Computed values

We ran r²SCAN on amorphous Si–Ge–O (30.3 at.% Si, 3 at.% Ge and 66.7 at.% O) (remark: a learned potential made the glass) and found that its static dielectric constant is 3.833.
When amorphous Hf–Ba–O (24.2 at.% Hf, 13.6 at.% Ba and 62.1 at.% O) is calculated with r²SCAN (remark: a learned potential made the glass), the static dielectric constant is 17.468.
When amorphous Hf–La–Y–O (18.5 at.% Hf, 14.5 at.% La, 3.3 at.% Y and 63.7 at.% O) is calculated with r²SCAN (remark: a learned potential made the glass), the static dielectric constant is 20.925.
When amorphous Sn–Zn–O (23.1 at.% Sn, 15.4 at.% Zn and 61.5 at.% O) is calculated with r²SCAN (remark: a learned potential made the glass), the static dielectric constant is 15.806.
When amorphous As39Se55S6 is calculated with r²SCAN (remark: a learned potential made the glass), the static dielectric constant is 10.867.
When amorphous Sn54Zn29Al17 oxide is calculated with r²SCAN (remark: a learned potential made the glass), the static dielectric constant is 14.393.
We ran r²SCAN on amorphous Ga–Sn–O (33.9 at.% Ga, 5.1 at.% Sn and 61 at.% O) (remark: a learned potential made the glass) and found that its static dielectric constant is 11.403.
When amorphous Ge2SbSe2 is calculated with r²SCAN (remark: a learned potential made the glass), the static dielectric constant is 24.454.